Simulation summary

DFT-PBEsol predicts that the CsCl-type NiAl(110) / about 5 Å of melt-quenched TaN / CsCl-type NiAl(110) junction (energetically most favorable of 3 small supercell samples, bottom-to-top layer order, in-plane alignment with close-packed rows parallel) (remark: the same calculation in r2SCAN missed its lab check; a learned potential made the glass; the film has reacted with the leads) has a rigid work of separation at the weakest rigid cut of 2.96 J m-2, a relaxed work of separation at the weakest rigid cut of 2.19 J m-2, a rigid work of separation (between the lower NiAl and the TaN) of 2.96 J/m² and a rigid work of separation (between the TaN and the upper NiAl) of 3.39 J/m². r2SCAN+rVV10 predicts that the reaction [C2H3O2]* + Zr(NMe2)4 → NMe2* + [C2H3O2]Zr(NMe2)3 (Zr(NMe2)4 = tetrakis(dimethylamido)zirconium) at a full inhibitor layer of acetic acid (bound by AcOH + OH* → C2H3O2* + H2O; 3.4 per nm²), less one molecule per cell, on a-SiO₂ with an OH site density of 4.1 sites/nm² (1.45 nm² periodic slab model) (remark: not checked against measurements; one patch of a glass that a learned potential made; the slab has a lower form) has a reaction energy to the adsorbed products, relative to the separated reactants of -1.06 eV and a reaction energy from the separated reactants to the separated products of -0.70 eV. r2SCAN+rVV10 gives dimethylamine (DMA) on clean Ir(111) (adsorbed without dissociation, 0.98/nm²) (remark: this method missed its lab check) an adsorption energy E_ads (negative = exothermic) of -1.73 eV. RPBE + Boltzmann transport with electron-phonon scattering gives BaGe (Cmcm, No. 63) (axis convention c < a < b) (remark: the same calculation in r2SCAN missed its lab check on Hall coefficients for a constant mean free path; so anisotropic that a polycrystal's value can lie far from the mean) an ordinary low-field Hall coefficient RH for B ∥ a at 295 K (negative for electrons) of -21.1 ×10⁻¹⁰ m³/C, an ordinary low-field Hall coefficient RH for B ∥ b at 295 K (negative for electrons) of -9.90 ×10⁻¹⁰ m³/C, an ordinary weak-field Hall coefficient at 295 K with the field along the c axis (negative for electron-like carriers) of -42.5 ×10⁻¹⁰ m³/C, a low-field ordinary Hall constant at 295 K, averaged over field directions (positive if hole-like) of -24.5 ×10⁻¹⁰ m³/C and a Hall mobility μH limited by electron-phonon scattering (T = 295 K, from orientationally averaged quantities) of 41 cm² V⁻¹ s⁻¹. HSE06 on r2SCAN+rVV10 geometries gives a free-standing (001) film of 6 cation layers cut from polar orthorhombic (Pca21) ZrO2 (polar axis c, in-plane lattice relaxed, with areas as cut, bare, faces named by its polarization as cut) (remark: not checked against measurements; the film left that phase as it relaxed, and what it became depends on the search; the k-mesh can miss a band edge) a surface ionization energy at the positive end of the polarization of 9.03 eV, an ionization potential (IP) of the negative polar face of 9.02 eV, an electron affinity (EA) on the face with positive polarisation charge of 3.29 eV, a depth of the conduction band minimum below the vacuum level of the negative polar face of 3.28 eV and a computed band-gap energy (counting any surface states) of 5.74 eV. DFT-r2SCAN gives a Ga atom (bonded to 4 O and 1 H; to 4 O without the defect; 1.72 Å from the defect) at interstitial H (charge -1; as H on metal; nearest metals Zn at 1.7 Å, Ga at 1.7 Å, Zn at 3.1 Å, Ga at 3.2 Å and Zn at 3.2 Å) in a-GaZnO (Ga:Zn = 5:1) (remark: such values missed their lab check; a learned potential made the glass; usually not the lowest form at this charge; includes a lasting rearrangement of the glass) a quadrupole interaction constant C_Q of the ⁷¹Ga nucleus of -13.1 MHz and an EFG asymmetry parameter η of 0.36. r2SCAN+rVV10 gives Ca and Ti co-doped wurtzite GaN (8.33% and 8.33% of cation sites, respectively) ((0001) film, biaxial strain ε = -2%, one quasi-random cation arrangement in a Ga₄₀Ca₄Ti₄N₄₈ cell) (remark: not checked against measurements) a kt^2 of 1.8 %. r2SCAN + T-matrix and Boltzmann transport predicts that Ru substituting for Al in α-Al₂O₃ (R3̄c, No. 167) (q = -1, defect density 1×10²⁰ cm⁻³, without phonon-carrier scattering, orientational average) (remark: this method missed its lab check on dopants that give free carriers; the defect's scattering is probably a little low) has a lattice thermal conductivity suppression (1 − κL/κL,0) at 300 K of 25 % and an excess thermal resistivity at 300 K of 8.6 m K/kW. transition-state theory on optB88-vdW//r2SCAN+rVV10 gives the reaction MoCl5 → MoCl4* + Cl* at a full inhibitor layer of butanethiol (bound by BuSH + OH* → C4H9S* + H2O; 2.7 per nm²), less one molecule per cell, on a-TiO₂ with an OH site density of 4.1 sites/nm² (cell footprint 1.46 nm², gas pressure set to 10 Pa) (remark: not checked against measurements; from a constrained structure, not a true saddle; one patch of a glass that a learned potential made; the top may be a constrained point on the way into the layer; with estimated vibrations) a log10[k(400 °C)/s⁻¹] for the adsorbed precursor state reacting of 3.4. r2SCAN+rVV10 with PBEsol's Born charges and ε∞ gives perovskite PrAlO3 (stress-free, space group R-3c, pseudocubic axes a ≤ b ≤ c, single domain at 0 K and fixed strain) a static dielectric constant along a of 23.2, a zero-frequency dielectric constant for E ∥ b of 23.2 and a static relative permittivity along the c axis of 23.2. LDA + Kubo-Greenwood on PBEsol geometries predicts that randomly distributed substitutional Ru on Si sites in RuSi (Pm3̄m, No. 221) (mean over directions with stationary atoms, defect-to-lattice-site ratio 2.8:100, or 6% of the silicon positions) (remark: not checked against measurements) has a residual (zero-temperature) resistivity of 79.5 μΩ·cm and a ratio of residual resistivity ρ0 to defect content of 28 μΩ cm per % of sites. ωB97X-D3(BJ) gives gaseous HfCp2Me⁺ (singlet, cation of: bis(cyclopentadienyl)(methyl)hafnium) a shortest center-to-ligand Hf-C distance of 2.209 Å, a maximum Hf–C distance (central atom to ligand) of 2.468 Å, a C–Hf–Cp(centroid) of 111 deg and an angle between the Hf–Cp centroid vectors of 138 deg. r2SCAN+rVV10//rev-vdW-DF2 predicts that AlH₂Br_ad → AlHBr_ad + H_ad on Al-terminated γ-TiAl (110) (remark: this method puts whole depositions too far uphill; a bond is so stretched that an adsorbate may be little more than its pieces; the slab's lower magnetic state isn't used) has a ΔE_rxn (species adsorbed separately) of -0.32 eV. ωB97M-V//ωB97X-D3(BJ) predicts that gaseous MoCl5(OH) (name: pentachloro(hydroxo)molybdenum) has a molybdenum 4d content of the orbital containing the added electron in the relaxed negative ion of 60 %, a chlorine 3p content of the orbital containing the added electron in the relaxed negative ion of 36 % and a root-mean-square (RMS) radius of the orbital occupied by the extra electron in the geometry-optimized anion of 1.8 Å. r2SCAN-D4//ωB97X-D3(BJ) predicts that the OH⁺ + HfCl₂ + 2e⁻ fragmentation channel of gas-phase HfCl₂(OH) under electron impact (remark: not checked against measurements) has a thermodynamic energy threshold E_thr at 0 K of 18.81 eV. rev-vdW-DF2 gives the reaction Ru(Me-amd)* → Ru* + Me-amd* on Al-terminated RuAl(100) (Me-amd: N,N'-dimethylacetamidinate) (remark: this method missed its lab check) a barrier height from the adsorbed reactant to the transition state of 0.46 eV. RPBE predicts that Zr₂Zn (I4/mmm, No. 139) (remark: the lattice has imaginary phonons at 295 K in one or more functionals) has an a of 3.319 Å and a c-axis lattice parameter of 11.472 Å. In experiments on Zr2Zn (I4/mmm), a = 3.3, c = 11.26 Å (MoSi2 type). DFT-r2SCAN gives a free-standing 0.61 nm thick (110) film of NiAl (Pm-3m) (3 atomic layers, with 8.6 F atoms/nm² adsorbed in an ordered layer on the top face) a z(F) − z(highest film atom) of 1.25 Å and a shortest F–Al adsorbate–substrate distance of 1.90 Å. DFT-r2SCAN gives an O atom (bonded to 2 Ga and 1 Zn; 2.50 Å from the defect) at an O vacancy holding two H (charge 0; as two H on metals; the missing O was bonded to 2 Ga and 1 Zn; nearest metals Ga at 1.9 Å, Ga at 2.0 Å, Zn at 2.2 Å, Ga at 3.1 Å and Ga at 3.2 Å) in amorphous In-Ga-Zn oxide (In:Ga:Zn = 1:3:2) (remark: such values missed their lab check; a learned potential made the glass) a NQCC C_Q for ¹⁷O of -3.37 MHz and an EFG asymmetry parameter η of 0.81. rev-vdW-DF2 predicts that an ordered monolayer of the carboxylic acid C5H10O2 (R-COOH → RCOO* + ½ H2, R = butyl) on pristine Ag(111) (2-molecule cell, 5.56 molecules/nm²) (remark: not checked against measurements) has an energy change per molecule on reaction of the gas with the uncoated surface (negative if energy is released) of -0.54 eV, an areal reaction energy ΔE/A (uncoated surface and gas as reference, ΔE < 0 favorable) of -3.0 eV/nm² and a WF of the uncoated surface of 4.77 eV. TASK on r2SCAN geometries gives SiGe (F-43m) with Bi on 3.7% of the Si sites (8.7×10²⁰ cm⁻³) (ordered alloy, periodic array of neutral dopants, at the undoped r2SCAN lattice, no spin-orbit coupling) (remark: the same calculation in HSE06 missed its lab check) a computed bandgap shift upon doping, measured between the host-like band edges of -0.084 eV. optB88-vdW//rev-vdW-DF2 gives the reaction RuO4* → RuO3* + O* on Ru(10-15) precovered with 8.9 O per nm² (1.35 nm² cell) (remark: the same calculation in rev-vdW-DF2 missed its lab check on clean surfaces' barriers; the barrier may be too high, as the path starts above the reactants' lowest state; the layer rearranges into a higher form than its reference, and a lower one may exist; the search may have missed a lower arrangement of the layer; the saddle is mainly another motion than the bond's breaking) a transition-state energy relative to the gas-phase reactant of -3.11 eV and a ΔΔE_TS (covered − clean, each vs. gas phase) of 3.34 eV. r2SCAN+rVV10 gives the reaction GaH(g) + H* → GaH2* (insertion in a surface bond) at a surface Al atom on H-covered AlN(0001) (H on three top atoms in four, 1.00 nm² cell) (remark: not checked against measurements) a ΔE‡ (from the adsorbed state) of 1.30 eV, a transition-state energy relative to the separated reactants of -1.65 eV and a reverse barrier of 1.30 eV. PBE0-D3(BJ)//ωB97X-D3(BJ) predicts that H-atom loss on electron ionization of gaseous SnH₂(CO) (products: SnH(CO)⁺ + H + 2 e⁻) (remark: not checked against measurements) has a thermodynamic energy threshold E_thr at 0 K of 9.62 eV.